## low-density a-InGaZnO$_{4}$ model with ρ = 5.24 g·cm⁻³, O atom (bonded to 1 In and 3 Zn; to 2 In and 2 Zn without the defect; 3.87 Å from the defect) at an O vacancy (charge 0; the missing O was bonded to 1 In, 1 Ga and 1 Zn; nearest metals Ga at 1.4 Å, Zn at 1.8 Å, In at 2.2 Å, Zn at 3.0 Å and In at 3.5 Å)
HSE06 on r2SCAN geometries results
remark: such values missed their lab check; a learned potential made the glass
NQCC C_Q for ¹⁷O: -2.96 MHz